Computed values

1. barium erbium vanadium oxide Ba<sub>2</sub>ErV<sub>3</sub>O<sub>11</sub> in P2<sub>1</sub>/c: r²SCAN+U (remark: 4f moments left out) magnetic moment 0.00 μB/atom
2. SiS in Pnma: optB86b-vdW magnetic moment 0.00 μB/atom
3. lanthanum rhenium oxide La<sub>2</sub>ReO<sub>5</sub> in I4/m: HSE06 hybrid DFT magnetic moment 0.00 μB/atom
4. CuGeAsSe in Pca2<sub>1</sub>: HSE06 hybrid DFT magnetic moment 0.00 μB/atom
5. barium zirconium oxide BaZr<sub>6</sub>O<sub>13</sub> in P-1: r²SCANh magnetic moment 0.00 μB/atom
6. intermetallic V<sub>6</sub>AlSn in Pm-3: r2SCAN meta-GGA magnetic moment 0.00 μB/atom
7. PuNi3-type Ni<sub>3</sub>Y: r2SCAN meta-GGA magnetic moment 0.17 μB/atom; vs measured: saturation moment per atom = 0.04 μB
8. perovskite SnCaO<sub>3</sub>: r²SCAN+rVV10 magnetic moment 0.00 μB/atom